Task: estimate the DD-RSH-CAM result for the platinum interstitial in monoclinic As$_{2}$Se$_{3}$ (#12).
Answer: distance between Pt and its nearest neighbor As in the +2 charge state 2.32 Å, distance between Pt and its nearest neighbor As in the 0 charge state 2.38 Å and distance between Pt and its nearest neighbor Se in the -2 charge state 2.42 Å

Task: estimate the r²SCAN result for a substitutional platinum impurity at the gallium site in cubic ordered Ga$_{0.875}$Al$_{0.125}$As (#216) (ordered-alloy cell, site 4a, As coordination number 4, mean interatomic distance to these As atoms 2.46 Å) (remark: this charge state isn't settled).
Answer: distance between Pt and its nearest neighbor As in the +1 charge state 2.42 Å and Pt dopant offset from the lattice site at q = +1 0.09 Å